Computed values

Compound; Space group; System; Functional; Result
Sr2AgCd; Amm2, no. 38; -; r2SCAN+rVV10; formation enthalpy -0.28 eV/atom
MgSc2S4; Fd-3m, no. 227; -; r²SCAN; net magnetic moment μ 0.00 Bohr magnetons per atom
HgCd2Te2Se; Cmc21, no. 36; -; the study of doping limits (r2SCAN+rVV10, against HSE06's band edges); "n-type doping limit below the conduction band minimum -0.33 eV; p-type doping limit above the VBM -0.23 eV"
Ti2GeO6; P321, no. 150; no spin; r²SCAN; cell volume per atom 10.0 Å³/atom